nitrogen substituting for oxygen in amorphous indium gallium oxide with In:Ga = 1:1, O site, originally CN = 4 with r(Ga–O) = 1.82, 2.01 Å and r(In–O) = 2.16, 2.20 Å by HSE06 (relaxed in HSE06) (remark: a learned potential made the glass; not checked against measurements, and a related check on crystals missed; one site in one model; includes a lasting rearrangement of the glass) -> reaction energy Er for occupying the vacant O site from ½N2 (charge state going from 0 to -1, electron chemical potential at the CBM, negative if downhill) 0.81 eV, reaction energy Er for occupying the vacant O site from ½N2 (charge state going from +2 to -1, electron chemical potential at the CBM, negative if downhill) 1.30 eV